An iron dopant on a zinc site in indium gallium zinc oxide (R3m, rhombohedral) (ordered model, charge +2, 4 unpaired electrons) was studied in GGA-PBEsol (remark: its small supercell probably lowers the symmetry), where its distance between Fe and its 5th closest O neighbour equals 2.06 Å and its spring constant along the line from iron to the 5th closest oxygen atom equals 1.8 eV/Å².